orthorhombic CaNiGa$_2$ [Cmcm, No. 63], relaxed using the r2SCAN functional, a the shortest axis and b the longest by r2SCAN + SOC -> ρ₀λ product along a (constant mean free path approximation) 12.0 ×10⁻¹⁶ Ω m², product of bulk resistivity and electron mean free path for current along b, with constant mean free path 18.9 ×10⁻¹⁶ Ω m², ρ₀λ product along c (constant mean free path approximation) 10.2 ×10⁻¹⁶ Ω m², resistivity-mean free path product ρλ in the constant-λ approximation (from the orientationally averaged conductivity) 12.8 ×10⁻¹⁶ Ω m²
tetragonal Ca$_7$Ni$_4$Sn$_{13}$ [P4/m, No. 83], r2SCAN-optimized geometry by r2SCAN + SOC -> ρ₀λ product along a (constant mean free path approximation) 52.4 ×10⁻¹⁶ Ω m², ρ₀λ product along c (constant mean free path approximation) 16.5 ×10⁻¹⁶ Ω m², resistivity-mean free path product ρλ in the constant-λ approximation (from the orientationally averaged conductivity) 30.4 ×10⁻¹⁶ Ω m²
rhombohedral Hf$_2$Be$_{17}$ [R$\bar{3}$m, No. 166], r2SCAN-optimized geometry by r2SCAN + SOC -> ρ₀λ product along a (constant mean free path approximation) 18.3 ×10⁻¹⁶ Ω m², ρ₀λ product along c (constant mean free path approximation) 18.7 ×10⁻¹⁶ Ω m², resistivity-mean free path product ρλ in the constant-λ approximation (from the orientationally averaged conductivity) 18.4 ×10⁻¹⁶ Ω m²
α-pentatantalum trisilicide, r2SCAN-optimized geometry by r²SCAN -> ρ₀λ product along a (constant mean free path approximation) 17.8 ×10⁻¹⁶ Ω m², ρ₀λ product along c (constant mean free path approximation) 16.3 ×10⁻¹⁶ Ω m², resistivity-mean free path product ρλ in the constant-λ approximation (from the orientationally averaged conductivity) 17.3 ×10⁻¹⁶ Ω m²
Au3Zn [Cmce], r2SCAN structure, axes c < b < a by HSE -> ρ₀λ product along a (constant mean free path approximation) 23.4 ×10⁻¹⁶ Ω m², product of bulk resistivity and electron mean free path for current along b, with constant mean free path 19.0 ×10⁻¹⁶ Ω m², ρ₀λ product along c (constant mean free path approximation) 19.7 ×10⁻¹⁶ Ω m², resistivity-mean free path product ρλ in the constant-λ approximation (from the orientationally averaged conductivity) 20.5 ×10⁻¹⁶ Ω m²
orthorhombic YAlGe [Cmcm, No. 63], relaxed using the r2SCAN functional, a the shortest axis and b the longest by r2SCAN + SOC -> ρ₀λ product along a (constant mean free path approximation) 14.6 ×10⁻¹⁶ Ω m², product of bulk resistivity and electron mean free path for current along b, with constant mean free path 30.7 ×10⁻¹⁶ Ω m², ρ₀λ product along c (constant mean free path approximation) 23.5 ×10⁻¹⁶ Ω m², resistivity-mean free path product ρλ in the constant-λ approximation (from the orientationally averaged conductivity) 20.9 ×10⁻¹⁶ Ω m²
alpha-Al$_3$Y by GGA-PBEsol (remark: not checked against measurements) -> ρ₀λ product along a (constant mean free path approximation) 22.9 ×10⁻¹⁶ Ω m², ρ₀λ product along c (constant mean free path approximation) 11.0 ×10⁻¹⁶ Ω m², direction-averaged ρ₀λ product (constant mean free path approximation) 16.8 ×10⁻¹⁶ Ω m²
orthorhombic SrNbO$_3$, relaxed using the r2SCAN functional, a the shortest axis and b the longest by HSE -> ρ₀λ product along a (constant mean free path approximation) 14.7 ×10⁻¹⁶ Ω m², product of bulk resistivity and electron mean free path for current along b, with constant mean free path 15.0 ×10⁻¹⁶ Ω m², ρ₀λ product along c (constant mean free path approximation) 14.9 ×10⁻¹⁶ Ω m², resistivity-mean free path product ρλ in the constant-λ approximation (from the orientationally averaged conductivity) 14.9 ×10⁻¹⁶ Ω m²